{"formula": "Mo2S3Se", "sg": "P-1", "case": "In substituting for Mo (next to 4 S and 2 Se), 1 in 8", "xc": "PBE+D3(BJ)", "remark": "doubtful: the moment doesn't fit the electron count, so bands are partly filled on this k-mesh", "net spin magnetic moment per cell [μB]": 0.564, "largest single-site spin moment (m_max) [μB]": 0.122}
{"formula": "ordered Cd0.25Zn0.75S0.75Te0.25", "sg": "#156", "case": "As-on-Te substitution (As_Te), 1 in 4", "xc": "DFT (PBEsol)", "remark": "doubtful: the moment doesn't fit the electron count, so bands are partly filled on this k-mesh", "net spin magnetic moment per cell [μB]": 0.559, "largest single-site spin moment (m_max) [μB]": 0.102}